First-principles data

When cubic Mg3RhSr [Pm-3m] is calculated with r²SCAN, the EFG tensor eigenvalue Vzz for Sr is 0.00 ×10²¹ V/m², the EFG tensor eigenvalue Vzz for Mg is -3.22 ×10²¹ V/m², the magnesium electric field gradient (EFG) asymmetry parameter is 0.00, the magnitude of CQ(Mg) is 15.5 MHz, the highest Mg NQR frequency is 4.65 MHz and the EFG tensor eigenvalue Vzz for Rh is 0.00 ×10²¹ V/m².

We ran r2SCAN+rVV10 shifted to the HSE06 gap on trigonal Cl6CsDySr [P312] (remark: 4f levels left out) and found that its direct absorption onset at α = 1 μm⁻¹ is 7.05 eV, its theoretical absorption onset energy minus bandgap is 0.05 eV, its direct absorption onset at α = 10 μm⁻¹ is 7.16 eV, its α_direct at λ = 589 nm is 0.00 per μm and its ideal solar cell efficiency η (thickness L = 0.5 μm, direct absorption) is 0.0 %.

We ran r2SCAN+U+rVV10 on CsZnFe2Cl8 [C2/m] and found that its formation energy is -1.32 eV/atom.

We ran r²SCAN on Dion–Jacobson layered perovskite O10RbSr2Ta3 and found that its E above hull is 7 meV atom⁻¹, its cohesion energy is 6.72 eV/atom, its mass per unit volume is 6.78 g/cc and its SOC-corrected formation energy is -3.180 eV/atom.

When rhombohedral BiILi2O6 [R-3] is calculated with r²SCAN, the volume per atom is 12.1 Å³/atom.

We ran r²SCAN on tetragonal HfSbZr [I4/mmm] and found that its EFG tensor eigenvalue Vzz for Hf is -23.7 ×10²¹ V/m², its hafnium electric field gradient (EFG) asymmetry parameter is 0.00, its magnitude of CQ(Hf) is 1933 MHz, its highest Hf NQR frequency is 414 MHz, its EFG tensor eigenvalue Vzz for Zr is -4.79 ×10²¹ V/m² and its zirconium electric field gradient (EFG) asymmetry parameter is 0.87.

When Nb2Ni2Ru [P4/mbm] is calculated with r²SCAN, the CIELAB lightness is 81, the CIE a* is -1, the color parameter b* is -3 and the CIELAB chroma is 3.

When monoclinic Ga2Pt4Y3 [C2/m] is calculated with r²SCAN, the interband part of Im ε(ω) at a photon energy of 0.5 eV is 78, the interband part of Im ε(ω) at a photon energy of 0.75 eV is 52, the interband part of Im ε(ω) at a photon energy of 1 eV is 37, the interband part of Im ε(ω) at a photon energy of 1.25 eV is 27, the interband part of Im ε(ω) at a photon energy of 1.5 eV is 20 and the interband part of Im ε(ω) at a photon energy of 2 eV is 13.